Computed values

Bi4Ge3O12 (I-43d) | B3LYP | energy of formation: -1.53 eV per atom
tetragonal Nb$_5$Ge$_3$ | PBE+D3 | energy of formation: -0.55 eV per atom
Gd$_5$Si$_3$ (P6$_3$/mcm) | PET-OMat (a learned potential that was trained on PBE), at its own relaxed structure and not DFT's | energy of formation: -0.67 eV per atom
Cs$_2$SO$_4$ (Pnma) | SCAN | energy of formation: -2.08 eV per atom [experiment: formation enthalpy = -1443 kJ/mol (orthorhombic)]